First-principles data

Compound & Symmetry & System & Functional & Remark & Result \\
\hline
A15 SnNb$_3$ & - & - & WC & doubtful: the average over energy may be far from the value at the Fermi level itself, and can even change the other way & near-Fermi-level density of states (DOS, window half-width ≈ 0.4 eV) 1.195 states/eV per atom \\
intermetallic Sr$_2$Rh & Fm$\bar{3}$m & - & r2SCAN & - & near-Fermi-level density of states (DOS, window half-width ≈ 0.4 eV) 0.706 states/eV per atom \\
intermetallic TiNiPt$_2$Al$_2$ & Amm2 & - & SOGGA & - & near-Fermi-level density of states (DOS, window half-width ≈ 0.4 eV) 0.686 states/eV per atom \\
Ti$_4$Cd$_2$SiC & P2/m & 1 + 1 superlattice & PBEsol & - & near-Fermi-level density of states (DOS, window half-width ≈ 0.4 eV) 0.636 states/eV per atom \\
intermetallic WCo$_4$Pt & F$\bar{4}$3m & - & PBEsol & - & near-Fermi-level density of states (DOS, window half-width ≈ 0.4 eV) 1.445 states/eV per atom; spin polarization near the Fermi level -43.82 %; largest single-site spin moment (m$_{max}$) 0.705 μB \\
intermetallic LaNi$_2$Pb & Pmma & - & r2SCAN & - & near-Fermi-level density of states (DOS, window half-width ≈ 0.4 eV) 0.721 states/eV per atom \\
intermetallic W$_2$Rh$_4$CuNi & P4/mmm & 1 + 1 superlattice & PBEsol & - & near-Fermi-level density of states (DOS, window half-width ≈ 0.4 eV) 0.707 states/eV per atom \\
Mg4Ru2CuAg & P4/mmm & 3 + 3 superlattice & HSE06 & - & near-Fermi-level density of states (DOS, window half-width ≈ 0.4 eV) 0.328 states/eV per atom \\